First-principles data

We ran r2SCAN+U on VMnO₃-I and found that its effective mass of electrons at an angle of 12° to the crystallographic b axis is 3.9 m₀, its electron m* at 18° relative to [11̄1] is 10 m₀ and its effective electron mass at 21° to the a* axis is 24 m₀.